ωB97M-V with measured sublimation enthalpies gives the reaction 4 Zn(C2H5)2(g) + MoI4(g) → Mo(s) + 4 Zn(C2H5)I(g) + 4 C2H4(g) + 2 H2(g) (remark: this method missed its lab check) a reaction enthalpy at 298 K of -2.08 eV.
ωB97M(2) with measured sublimation enthalpies gives the reaction Ru(C2H5)Cp(CO)2(g) + 7 HCOOH(g) → Ru(s) + 16 CO(g) + 12 H2(g) (remark: the same calculation in ωB97M-V missed its lab check) a reaction enthalpy at 298 K of 11.99 eV.
ωB97M-V with measured sublimation enthalpies gives the reaction 1/2 [RhCl3]2(g) + 3/2 HCOOH(g) → Rh(s) + 3/2 CO2(g) + 3 HCl(g) (remark: this method missed its lab check) a reaction enthalpy at 298 K of -2.71 eV.